First-principles data

Compound & Space group & Functional & Magnetic moment [Bohr magnetons per atom] \\
\hline
monoclinic CdZnF4 & C2/c & DFT (r2SCAN) & 0.0 \\
rhombohedral NaAlGe & R-3m & DFT (r2SCAN) & 0.0 \\